| Formula | Space group | Case | Method | Density of states within about 0.4 eV of the Fermi energy [states/eV per atom] |
|---|---|---|---|---|
| VIr3 | Pm-3m | Mo substituting for V, 1 in 8 | rMS-RPBEl | 0.612 |